First-principles data

formula & space group & case & theory & remark & formation energy [eV atom⁻¹] & expt. \\
\hline
Co$_6$BGe$_2$ & P-62m & - & r²SCAN & doubtful & -0.04 & - \\
Sc$_8$Te$_3$Se & Amm2 & - & r²SCAN & - & -0.92 & - \\
CsInBiH & P3m1 & - & PET-MAD-S 1.6 (machine-learned potential) & - & -0.37 & - \\
Y-Rh-Pd-In compound YRhPdIn & F-43m & - & GGA-PBEsol & - & -0.74 & - \\
CoAl$_6$Si$_2$ (cobalt aluminum silicide) & P-62m & - & PET-OMat-S (machine-learned potential) & - & -0.14 & - \\
Rb$_3$RhF$_6$ (rubidium rhodium fluoride) & P-3m1 & - & SevenNet-0 (machine-learned potential) & - & -2.33 & - \\
SrMgGe$_3$ (strontium magnesium germanide) & Cmcm & - & r²SCAN & doubtful: it includes the strain energy of another functional's geometry & -0.35 & - \\
BaRuIrAs$_2$ (barium ruthenium iridium arsenide) & I-4m2 & - & GGA-PBEsol & - & -0.70 & - \\
Ge$_3$N$_4$ & I-43d & - & GGA-PBEsol & - & -0.15 & Ge3N4 (phase not stated): formation enthalpy = -15.1 kcal/mol (298 K) \\
SnGeO3 & R-3 & - & LAK & doubtful: it includes the strain energy of another functional's geometry & -1.60 & - \\
NaGaSi (sodium gallium silicide) & P6$_3$/mmc & - & r2SCAN+D3(BJ) & - & -0.13 & - \\
Ta2W4CN5 & P3m1 & - & GGA-PBEsol & - & -0.65 & - \\
BiLuYSbO$_8$ & C2 & - & DFT-LDA & doubtful: it includes the strain energy of another functional's geometry & -2.54 & - \\
Tl$_2$LiMnH$_6$ (thallium lithium manganese hydride) & P-3m1 & - & rev-vdW-DF2 & - & 0.10 & - \\
Sr$_2$PtI (strontium platinum iodide) & P2$_1$/m & - & HSE & doubtful: it includes the strain energy of another functional's geometry & -1.22 & - \\
La2Ir6Zn & P-3m1 & - & r2SCAN+rVV10 & doubtful: it includes the strain energy of another functional's geometry & -0.36 & - \\
SnZrS$_3$Se & Pmn2$_1$ & free-standing 2D crystal, layer number N = 1 & rMS-RPBEl & doubtful: it includes the strain energy of another functional's geometry & -0.86 & - \\
Sc$_6$In$_2$O (scandium indium oxide) & Fm-3m & - & r²SCAN & - & -1.05 & - \\
MgTl$_2$SiTe$_2$Se$_2$ & C2, No. 5 & - & AM05 & - & -0.52 & - \\
Ca4Pd2CuAgP4 & Imm2 & - & r²SCAN & - & -1.02 & - \\
Ta$_2$NbVO$_{10}$ (tantalum niobium vanadium oxide) & Pm & - & GGA-PBEsol & - & -2.61 & - \\
HfSe$_2$ (hafnium selenide) & R-3m & free-standing 2D crystal, layer number N = 1 & SCAN & doubtful: it includes the strain energy of another functional's geometry & -1.46 & - \\
Ag$_2$BrCl$_3$ & Pm & free-standing 2D crystal, layer number N = 1 & DFT-LDA & doubtful: it includes the strain energy of another functional's geometry & -0.43 & - \\
MgCd3Ge2 & Pn-3m & - & r²SCAN & - & -0.02 & - \\
NaK$_2$Cs$_3$P$_3$H$_3$ & R3 & - & PET-MAD-S 1.6+D3(BJ) (machine-learned potential) & - & -0.42 & - \\
V-Ru compound V$_{11}$Ru & Immm & - & HSE & doubtful: it includes the strain energy of another functional's geometry & -0.16 & - \\
Ta-Fe-Os-Ru compound Ta$_{12}$FeOsRu$_2$ & Cm & - & MACE-MPA-0 (machine-learned potential) & - & -0.18 & - \\
TlAsTe$_2$ & R3m & - & BEEF-vdW & doubtful: it includes the strain energy of another functional's geometry & -0.10 & - \\
Pt-Au compound PtAu$_3$ & Pmmm & - & HSE & doubtful: it includes the strain energy of another functional's geometry & 0.02 & - \\
Co-Pt-Au-Cu compound Co$_2$Pt$_4$AuCu & P4mm & - & DFT-LDA & doubtful: it includes the strain energy of another functional's geometry & -0.03 & - \\
Al$_2$InVSr$_2$S$_8$ & P-42m & - & PET-OMat-S (machine-learned potential) & - & -1.26 & - \\
AuSnSb & Pbca & - & r²SCAN & doubtful: it includes the strain energy of another functional's geometry & -0.12 & - \\